crystal & symmetry & case & method & result \\
\hline
trigonal AlInSbAs & No. 156 & (11$\bar{2}$0) slab, t$_{film}$ = 17.3 Å & HSE & surface energy σ 0.50 J/m2 \\
Sc$_{2}$S$_{2}$BrI & - & neutral vacancy on the I sublattice (VI) in a sheet, 36-atom supercell & HSE & computed largest eigenvalue gap in the neighborhood of the Fermi level 2.817 eV; computed ε(lowest unoccupied) − ε(highest occupied) 0.000 eV \\